According to r2SCAN meta-GGA, Cr4ZnGaN2 in P-6m2 has a net moment of 0.00 μB/atom.

According to r2SCAN+U, MnTi2NbO8 in Cmmm has a net moment of 0.00 μB/atom.

According to r2SCAN meta-GGA, CrCoIr2 in Cmcm has a net moment of 0.09 μB/atom.

At the r2SCAN+U+rVV10 level, Cd2CoBr6 in P-31m shows a net moment of 0.00 μB/atom.

At the r2SCAN meta-GGA level, Ni2Rh4Sn2B in I4/mmm shows a net moment of 0.11 μB/atom.

According to r2SCAN+rVV10, K3CePu2S6 in C2/m has a net moment of 0.92 μB/atom.

At the r2SCAN+rVV10 level, SnNbI6 in C2/m shows a net moment of 0.00 μB/atom.

At the r2SCAN meta-GGA level, LiZnF4 in P21/c shows a net moment of 0.17 μB/atom.

At the r2SCAN meta-GGA level, CoNi2PdAl4 in R-3m shows a net moment of 0.00 μB/atom.

According to r2SCAN+U, LiMgWF6 in P-31c has a net moment of 0.00 μB/atom.

At the r2SCAN+rVV10 level, RbEuI3 in Cmcm shows a net moment of 1.40 μB/atom.

According to r2SCAN meta-GGA, AgRhTeO6 in P-31c has a net moment of 0.00 μB/atom.

At the r2SCAN+rVV10 level, Rb4RhTeCl12 in P4/mmm shows a net moment of 0.04 μB/atom.

According to r2SCAN+U, Ba2LaTi2O7 in I4/mmm has a net moment of 0.00 μB/atom.

At the r2SCAN+U level, Zn3Cr4PaO12 in Im-3 shows a net moment of 0.00 μB/atom.

According to r2SCAN meta-GGA, MgNbF6 in C2/m has a net moment of 0.12 μB/atom.